Simulation summary

We ran HSE06 on r2SCAN geometries on an In atom (bonded to 5 O; 3.95 Å from the defect) at an O vacancy (charge +2; the missing O was bonded to 2 In and 2 Zn; nearest metals Zn at 2.3 Å, In at 2.5 Å, Zn at 3.1 Å, Ga at 3.3 Å and In at 3.3 Å) in low-density amorphous InGaZnO4 (5.24 g/cm³) (remark: such values missed their lab check, which had only other elements; a learned potential made the glass; the sign means little, as η is near 1) and found that its indium-115 quadrupolar coupling C_Q is 236 MHz.

When an In atom (with a share of the trapped electrons; neighbours O at 2.13, 2.13 and 2.49 Å; nearest metal In at 2.95 Å; 2.92 Å from the defect) at interstitial H (charge -1; as a hydroxyl; nearest metals In at 2.7 Å, In at 2.7 Å, In at 2.9 Å, In at 3.0 Å and Ga at 3.0 Å) in amorphous 3:1:1 indium-gallium-zinc oxide is calculated with DFT (r2SCAN) (remark: such values missed their lab check, which had only other elements; a learned potential made the glass; metals trap two of the electrons, and in HSE06 such forms are almost never as stable as charge +1), the indium-115 quadrupolar coupling C_Q is 383 MHz and the quadrupolar asymmetry is 0.51.

When an In atom (neighbours O at 2.13, 2.21, 2.23, 2.26 and 2.31 Å; H at 1.82 Å; nearest metal In at 3.06 Å; 1.82 Å from the defect) at interstitial H (charge -1; as H on metal; nearest metals In at 1.8 Å, In at 2.1 Å, Ga at 3.3 Å, Zn at 3.4 Å and In at 3.6 Å) in amorphous 2:2:1 indium-gallium-zinc oxide is calculated with DFT (r2SCAN) (remark: such values missed their lab check, which had only other elements; a learned potential made the glass; usually not the lowest form at this charge), the indium-115 quadrupolar coupling C_Q is -204 MHz and the quadrupolar asymmetry is 0.48.

We ran LAK on r2SCAN geometries on an In atom (bonded to 5 O; 3.93 Å from the defect) at interstitial H (charge -1; as H on metal; nearest metals Ga at 1.6 Å, Zn at 2.6 Å, Zn at 2.9 Å, Zn at 3.0 Å and Zn at 3.0 Å) in amorphous 1:1:4 indium-gallium-zinc oxide (remark: such values missed their lab check, which had only other elements; a learned potential made the glass; usually not the lowest form at this charge; the sign means little, as η is near 1) and found that its indium-115 quadrupolar coupling C_Q is 245 MHz.